First-principles data

Compound	Symmetry	Functional	Result	measured
LaPb2Sn2	C2/m	r²SCAN+rVV10	crystallographic density D_x 9.13 g cm⁻³; E_hull (compound itself excluded from the hull) 118 meV per atom; energy of cohesion 3.83 eV atom⁻¹; N(E_F) 0.62 per eV per atom	-
ThBeSi	P-6m2	r²SCAN+rVV10	crystallographic density D_x 7.83 g cm⁻³; E_hull (compound itself excluded from the hull) 10 meV per atom; energy of cohesion 5.70 eV atom⁻¹; N(E_F) 0.16 per eV per atom	-
Li5AsS4Cl2	Amm2	r2SCAN	crystallographic density D_x 2.24 g cm⁻³; E_hull (compound itself excluded from the hull) 13 meV per atom; energy of cohesion 3.41 eV atom⁻¹	-
MgAl2As2Se2S2	P-3m1	optB86b-vdW	crystallographic density D_x 3.56 g cm⁻³; E_hull (compound itself excluded from the hull) 27 meV per atom	-
Bi2S3	P-3m1	r²SCAN+rVV10	crystallographic density D_x 6.44 g cm⁻³; E_hull (compound itself excluded from the hull) 35 meV per atom; energy of cohesion 3.28 eV atom⁻¹	Bi2S3 (Pnma): cohesive energy 2.89 eV per atom (heats of formation); Bi2S3 (bismuthinite, Pnma): density 6.78 g/cm³
Hg2SnBr6	P-1	r²SCAN+rVV10	crystallographic density D_x 6.21 g cm⁻³; E_hull (compound itself excluded from the hull) 44 meV per atom; energy of cohesion 2.13 eV atom⁻¹	-
indium(III) bromide	C2/m	r²SCAN+rVV10	crystallographic density D_x 4.76 g cm⁻³; E_hull (compound itself excluded from the hull) -202 meV per atom; energy of cohesion 2.78 eV atom⁻¹	density 4.74 g/cm³ (monoclinic), cohesive energy 2.59 eV per atom (heats of formation)
InI2F	I4/m	r²SCAN+rVV10	crystallographic density D_x 3.66 g cm⁻³; E_hull (compound itself excluded from the hull) 145 meV per atom; energy of cohesion 2.82 eV atom⁻¹	-
antiperovskite potassium auride oxide	-	r²SCAN+rVV10	crystallographic density D_x 3.95 g cm⁻³; E_hull (compound itself excluded from the hull) 31 meV per atom; energy of cohesion 2.69 eV atom⁻¹	-
Lu3Ir2Ge3	Cmcm	r2SCAN	crystallographic density D_x 12.29 g cm⁻³; E_hull (compound itself excluded from the hull) 2 meV per atom; energy of cohesion 5.84 eV atom⁻¹; N(E_F) 0.35 per eV per atom	-
Cs2K2HgS2	P3m1	r²SCAN+rVV10	crystallographic density D_x 3.57 g cm⁻³; E_hull (compound itself excluded from the hull) 125 meV per atom; energy of cohesion 2.47 eV atom⁻¹	-
silver(I) iodide	Cmcm	r2SCAN	crystallographic density D_x 6.49 g cm⁻³; E_hull (compound itself excluded from the hull) 36 meV per atom; energy of cohesion 2.34 eV atom⁻¹	AgI (phase not stated): density 5.67 g/cm³ (298 K), cohesive energy 109 kcal/mol (four-coordinate structure)
Nb3SbS6	P-62m	r2SCAN	crystallographic density D_x 4.80 g cm⁻³; E_hull (compound itself excluded from the hull) 103 meV per atom; energy of cohesion 4.97 eV atom⁻¹; N(E_F) 0.15 per eV per atom	-
tetragonal barium cyanamide	-	r²SCAN+rVV10	crystallographic density D_x 4.59 g cm⁻³; E_hull (compound itself excluded from the hull) -432 meV per atom; energy of cohesion 5.87 eV atom⁻¹	BaCN2 (orthorhombic, Pn21a or Pnma): density 3.11 g/cm³ (single crystal, X-ray density, X-ray diffraction)
La4OTe4	P-43m	r²SCAN+rVV10	crystallographic density D_x 6.55 g cm⁻³; E_hull (compound itself excluded from the hull) 61 meV per atom; energy of cohesion 5.52 eV atom⁻¹; N(E_F) 0.41 per eV per atom	-
Ba2TiSnO6	Fm-3m	r2SCAN	crystallographic density D_x 6.66 g cm⁻³; E_hull (compound itself excluded from the hull) -2 meV per atom; energy of cohesion 5.84 eV atom⁻¹	-
K2ZnO2	Ibam	r2SCAN	crystallographic density D_x 3.49 g cm⁻³; E_hull (compound itself excluded from the hull) -18 meV per atom; energy of cohesion 3.25 eV atom⁻¹	density 3.45 g/cm³ (single crystal, X-ray density)
LiPtSb	F-43m	r²SCAN+rVV10	crystallographic density D_x 9.41 g cm⁻³; energy of cohesion 4.14 eV atom⁻¹; N(E_F) 0.44 per eV per atom	-
CsW4S8	P-1	r²SCAN+rVV10	crystallographic density D_x 5.87 g cm⁻³; E_hull (compound itself excluded from the hull) 47 meV per atom; energy of cohesion 5.45 eV atom⁻¹; N(E_F) 0.11 per eV per atom	-
K3AsI	P63/mmc	r²SCAN+rVV10	crystallographic density D_x 2.61 g cm⁻³; E_hull (compound itself excluded from the hull) 225 meV per atom; energy of cohesion 2.22 eV atom⁻¹; N(E_F) 0.31 per eV per atom	-
gallium oxyhydroxide	R3m	r²SCAN+rVV10	crystallographic density D_x 4.89 g cm⁻³; E_hull (compound itself excluded from the hull) 31 meV per atom	GaO(OH) (phase not stated): density 5.23 g/cm³ (orthorhombic)
geversite (platinum diantimonide)	-	r2SCAN	crystallographic density D_x 10.59 g cm⁻³; E_hull (compound itself excluded from the hull) -183 meV per atom; energy of cohesion 4.12 eV atom⁻¹; N(E_F) 0.05 per eV per atom	density 10.964 g/cm³ (300 K)
Th3PtCd5	P-62m	PBEsol	crystallographic density D_x 11.15 g cm⁻³; N(E_F) 0.58 per eV per atom	-
MgF2	Pbcn	r2SCAN	crystallographic density D_x 3.22 g cm⁻³; E_hull (compound itself excluded from the hull) 7 meV per atom; energy of cohesion 4.98 eV atom⁻¹	MgF2 (P42/mnm): cohesive energy 1471 kJ/mol (atomization energy of the solid, per formula unit); MgF2 (sellaite, P42/mnm): density 3.18 g/cm³